The band of the O-H stretch of weakly hydrogen-bonded OH bonded to two Al (the higher in wavenumber of 2 such; 2 modes per cell) at the reacting site after the step Ru(chd)(CO)3 → Ru(chd)(CO)2* + CO (chd = 1,3-cyclohexadiene) on surface-hydroxylated α-Al2O3(0001) with bridge-bonded OH at an areal density of 15.3 nm⁻² (computational cell 1.4 nm² in area) was studied in r2SCAN+rVV10 (remark: such values missed their lab check in r2SCAN+rVV10; the product may have lower forms), where its harmonic frequency ω of the band's lowest-frequency mode equals 3858 cm⁻¹ and its harmonic wavenumber of the highest mode in the band equals 3864 cm⁻¹.
Within r2SCAN+rVV10, the band of the umbrella of CH3 bonded to C (mixed with the wag of CH2 bonded to C and N; 3 modes per cell) at the reacting site after the step N-H* + Hf(NEtMe)4 → N-Hf(NEtMe)3* + HNEtMe on NH2/H-terminated Si(100)-(2×1) (one of each per dimer, all NH2 on the same side of the dimer row) (computational cell 1.2 nm² in area) (remark: the product may have lower forms) is found to have a harmonic frequency ω of the band's lowest-frequency mode of 1368 cm⁻¹ and a harmonic wavenumber of the highest mode in the band of 1377 cm⁻¹.